Task: estimate the r2SCAN meta-GGA result for the Cu1 Rb1 Te3 (001) surface (space group C2/c) (3.8 Å thick layer).
Answer: surface energy per unit area 0.23 J/m²